Computed values

According to LAK ΔSCF on r2SCAN geometries, the mean line of the regular Al atoms 3 to 5.5 Å from the metal in the amorphous Al2O3 in a stack of metal-insulator-metal structure with W(110) electrodes and an amorphous Al₂O₃ dielectric (remark: one small model of the interface; the stack has a lower, rebuilt form; the oxide's binding energies are probably too high) has a Fermi-level-referenced Al 2p binding energy (calibrated with one measured line) of 75.51 eV.
At the optB88-vdW//PBE0-D3(BJ) level, the gas-phase reaction Al(CH3)ClF → AlCl + CH3F (remark: the same calculation in ωB97M-V missed its lab check on main-group barriers) shows a transition-state enthalpy relative to reactants at 298 K, one step of 385.4 kJ mol⁻¹.
At the HSE06 on r2SCAN geometries level, an In atom (bonded to 5 O; 3.96 Å from the defect) at an O vacancy (charge 0; the missing O was bonded to 2 In and 1 Ga; nearest metals Ga at 1.6 Å, In at 1.8 Å, In at 2.4 Å, Ga at 3.4 Å and In at 3.6 Å) in a-InGaZnO₄ at a low density of 4.75 g/cm³ (remark: such values missed their lab check, which had only other elements; a learned potential made the glass) shows a C_Q(¹¹⁵In) of 246 MHz.
At the LDA level, HfO₂ in the polar orthorhombic Pca2_1 structure with Al replacing 6.25% and Ti replacing 3.12% of the cations, charge-balanced by vacancies on 1.56% of the O sites (stress-free, one quasi-random Hf29Al2TiO63 cell, uniform polarization reversal with oxygen crossing the cation planes, through Pbcm) (remark: not checked against measurements) shows a switching barrier E_b of 143.0 meV per formula unit, an energy difference between the reversed and initial states at fixed dopant positions of 11.3 meV per formula unit and a P_sp (half the switching charge along c) of 72.3 μC/cm2.